Simulation summary

Ba₉BiAs₂O₃ (P3̄m1); MACE-MPA-0 (machine-learned potential) (remark: doubtful: the cell and its end members may not have kept one structure); mixing enthalpy with respect to Pm3̄m Ba₃BiO and Pm3̄m Ba₃AsO 0.369 meV per atom